DFT results

rhombohedral La<sub>8</sub>SbP<sub>3</sub>Te<sub>4</sub> (R-3m), neutral Vac<sub>La</sub> (next to 2 P, 1 Sb and 3 Te), 32-atom cell, from the pure elements by r²SCAN+SOC (remark: doubtful: it includes the strain energy of another functional's geometry) → E<sub>form</sub> 3.30 eV
rhombohedral Au<sub>3</sub>RhCa<sub>4</sub> (R-3m), neutral Rh<sub>Au</sub> (14-fold site), 32-atom cell, from the pure elements by DFT (PBEsol) (remark: doubtful) → E<sub>form</sub> 0.91 eV
trigonal In<sub>2</sub>Pd<sub>2</sub>Sc (P-3m1), neutral Vac<sub>In</sub>, 30-atom cell, from the pure elements by PET-OMat-S (machine-learned potential) → E<sub>form</sub> 1.89 eV
tetragonal ordered AlAs<sub>0.25</sub>Sb<sub>0.75</sub> (I-42m), neutral Vac<sub>Al</sub> (site 2 of 2), 32-atom cell, from the pure elements by PET-MAD-S 1.6+D3(BJ) (machine-learned potential) → E<sub>form</sub> 3.07 eV